Calculated properties

rhombohedral CdSe in R-3m was studied in HSE06+D3, where its calculated electronic band gap equals 1.6 eV. Experimentally, CdSe (P63mc) has a band gap of 1.7 eV (300 K).